* 3C-silicon carbide (F-43m), Si vacancy, charge +2: GGA-PBEsol (remark: rough, as its electronic state depends on the k-points; a lower structure may have been missed; this charge state may not be the stable one) radial distance r from the vacancy site to each of the 4 nearest C atoms 2.11 Å